{"compound": "α-cristobalite SiO2(101) surface with 4.9 single silanol groups per nm²", "system": "band of the Si-O stretch of OH bonded to Hf and Si (mixed with the bend of OH bonded to Si; motion of the slab's own bonds; one mode per cell) at the reacting site after the step O-HfCl3* + Me2NNH2 → O-HfCl2(NHNMe2)* + HCl (earlier: HfCl4 binds at O-H and loses Cl as HCl), in-plane cell area of 1.6 nm²", "method": "r2SCAN+rVV10", "remark": "not checked against measurements; the product may have lower forms", "surface-normal component of the infrared intensity per cell [km/mol]": 10}